First-principles data

crystal  symmetry  system  method  remark  result
monoclinic Zr$_2$Ir$_2$Cu  C2/c  lattice parameters set to Zr$_2$Co$_2$Cu values  PBEsol  -  electronic DOS in a window of about ±0.2 eV centered on the Fermi energy 0.778 states/eV per atom
W$_3$ZrS$_7$Se  -  nanosheet  PBEsol  -  electronic DOS in a window of about ±0.2 eV centered on the Fermi energy 0.430 states/eV per atom
tetragonal CoPd$_2$  I4/mmm  -  mBEEF  -  electronic DOS in a window of about ±0.2 eV centered on the Fermi energy 0.654 states/eV per atom; Fermi velocity averaged over the Fermi surface 5.000 10⁵ m/s; near-E$_F$ spin polarization -49.64 %; largest local spin magnetic moment μ$_{spin}$ 2.194 μ_B
rhombohedral RuPdSi$_4$  R$\bar{3}$m  -  PBEsol  -  electronic DOS in a window of about ±0.2 eV centered on the Fermi energy 0.353 states/eV per atom
hexagonal MnFe$_6$Ge  P$\bar{6}$m2  under uniaxial strain of +1.2% in the [11$\bar{2}$0] direction  PBEsol  doubtful: the cells may differ in a second way, such as a distortion that only some of them made, so their differences needn't come from the stated change  electronic DOS in a window of about ±0.2 eV centered on the Fermi energy 1.087 states/eV per atom
tetragonal Mg$_5$Sn$_3$  P4/mmm  lattice parameters set to Cd$_5$Sn$_3$ values  r²SCAN-L  -  electronic DOS in a window of about ±0.2 eV centered on the Fermi energy 0.453 states/eV per atom
hexagonal Co$_3$Cu  P$\bar{6}$m2  -  PBEsol  -  electronic DOS in a window of about ±0.2 eV centered on the Fermi energy 0.986 states/eV per atom; Fermi velocity averaged over the Fermi surface 2.760 10⁵ m/s; near-E$_F$ spin polarization -65.36 %; largest local spin magnetic moment μ$_{spin}$ 1.564 μ_B
TiMo2Se6  P3m1  -  v2-sregTM  -  electronic DOS in a window of about ±0.2 eV centered on the Fermi energy 0.166 states/eV per atom
hexagonal ZrRuSi  P$\bar{6}$2m  -  HSE06  -  electronic DOS in a window of about ±0.2 eV centered on the Fermi energy 0.335 states/eV per atom
orthorhombic ScAlGe  Cmcm  -  MS1  -  electronic DOS in a window of about ±0.2 eV centered on the Fermi energy 0.295 states/eV per atom
tetragonal Sn$_4$HgSeTe$_4$  I4mm  applied [110]–[001] shear of +1.5%  PBEsol  -  electronic DOS in a window of about ±0.2 eV centered on the Fermi energy 0.292 states/eV per atom; E(ε) − E(0) -0.488 meV per atom; shear stress 0.010 GPa
cubic BaInO$_3$  Pm$\bar{3}$m  -  TPSS  -  electronic DOS in a window of about ±0.2 eV centered on the Fermi energy 1.005 states/eV per atom
orthorhombic ZrSc$_2$Pt$_3$In$_3$  Amm2  -  HSE06  -  electronic DOS in a window of about ±0.2 eV centered on the Fermi energy 0.411 states/eV per atom
tetragonal La$_2$LuAg  I4/mmm  -  OFR2  -  electronic DOS in a window of about ±0.2 eV centered on the Fermi energy 1.109 states/eV per atom
orthorhombic ScSi (scandium monosilicide)  Pnma  -  HSE06  -  electronic DOS in a window of about ±0.2 eV centered on the Fermi energy 0.384 states/eV per atom; Hill shear modulus 84.48 GPa; E$_{Hill}$ 201.7 GPa; Poisson's ratio (Voigt–Reuss–Hill average) 0.193; v$_L$ (polycrystal) 8.111 km s⁻¹; polycrystalline shear wave velocity 5.000 km s⁻¹
TiFeCo4  F-43m  -  LDA  -  electronic DOS in a window of about ±0.2 eV centered on the Fermi energy 1.253 states/eV per atom; near-E$_F$ spin polarization -51.27 %; largest local spin magnetic moment μ$_{spin}$ 2.640 μ_B
trigonal Mg$_3$Pd$_4$Ga$_2$  P$\bar{3}$m1  biaxial ε$_∥$ = -2.4%, (0001) plane  HSE06  -  electronic DOS in a window of about ±0.2 eV centered on the Fermi energy 0.299 states/eV per atom; average in-plane stress (tensile positive) -6.359 GPa
hexagonal FeAl$_6$Ge$_2$  P$\bar{6}$2m  -  HSE06  -  electronic DOS in a window of about ±0.2 eV centered on the Fermi energy 0.220 states/eV per atom; Hill shear modulus 52.98 GPa; E$_{Hill}$ 133.9 GPa; C$_{11}$ 189.8 GPa; C$_{12}$ 75.61 GPa; C$_{13}$ 43.49 GPa
tetragonal SrAg$_4$  I4/mmm  biaxial ε$_∥$ = -1.6%, (100) plane  r2SCAN  -  electronic DOS in a window of about ±0.2 eV centered on the Fermi energy 0.334 states/eV per atom; E(ε) − E(0) 1.254 meV per atom; average in-plane stress (tensile positive) -0.674 GPa
hexagonal Hf$_2$InO  P6$_3$/mmc  -  LDA  -  electronic DOS in a window of about ±0.2 eV centered on the Fermi energy 0.628 states/eV per atom
PtPdNi2SiGe3  Pm  -2.4% uniaxial strain along [001], other dimensions held  r2SCAN  -  electronic DOS in a window of about ±0.2 eV centered on the Fermi energy 0.288 states/eV per atom; E(ε) − E(0) 6.345 meV per atom; uniaxial stress (tension positive) -5.853 GPa
Zr2Pt6B  Fm-3m  on the lattice of V2Pt6B  OFR2  -  electronic DOS in a window of about ±0.2 eV centered on the Fermi energy 1.085 states/eV per atom
monoclinic Cu$_3$AsS$_4$  Pm  -  PBEsol  -  electronic DOS in a window of about ±0.2 eV centered on the Fermi energy 0.452 states/eV per atom
hexagonal ordered Nb$_2$In$_{0.5}$Ga$_{0.5}$C  P$\bar{6}$m2  -  v2-sregTM  -  electronic DOS in a window of about ±0.2 eV centered on the Fermi energy 0.440 states/eV per atom